DFT results

formula, system, functional, remark, quadrupole coupling C_Q of ¹⁷O [MHz]
"amorphous multicomponent oxide with In, Ga and Zn cations in a mole ratio of 2:1:1", "O atom (bonded to 1 In, 1 Ga and 1 Zn; 2.51 Å from the defect) at an O vacancy holding one H (charge +1; as H on metal; the missing O was bonded to 1 In and 2 Ga; nearest metals Ga at 1.7 Å, Ga at 2.2 Å, In at 2.3 Å, In at 3.0 Å and Zn at 3.4 Å)", LAK on r²SCAN geometries, such values missed their lab check; a learned potential made the glass, -2.88